Computed values

| Formula | Symmetry | System | Functional | Remark | Result |
|---|---|---|---|---|---|
| AlBP₂ | C2/m | Ge_{P} center (next to 1 B), 6.25% Ge | PW91 | - | DOS within ~0.4 eV of E_F 0.115 states/eV per atom |
| BiSbSeTe2 | R3m | - | SevenNet-0+D3(BJ) (machine-learned potential) | - | volume per atom 30.9 Å³/atom |
| PbBi | P4/mmm | (110) surface, 15.0 Å film | GGA-PBE | - | E_vac − E_F 3.91 eV |
| Cu₃YBa₂O₈ | P4/mmm | La_{Ba} center, 1 in 4 | SevenNet-0 (machine-learned potential) | - | substitutional energy -3.46 eV |
| carbon (C) | R3̄m | atomically thin sheet, 3 layers | rev-vdW-DF2 | - | energy of cleavage 0.34 J m⁻² |
| Cd₂STe | P3m1 | - | GGA-PBE | - | C44 11.60 GPa; VRH Poisson's ratio 0.351; polycrystalline P-wave velocity 3.400 km/s; transverse acoustic velocity v_T in polycrystalline form 1.630 km/s; elastic-constant Debye temperature T_D 173.9 K |
| Ni₂Fe₃(001) surface | Immm | 19.7 Å film | GGA-PBEsol | - | E_vac − E_F 4.56 eV |
| CoLiAs(001) surface | P4/nmm | 18.2 Å film | GGA-PBEsol | doubtful | slab thickness d between the centres of the outermost atoms 16.02 angstrom |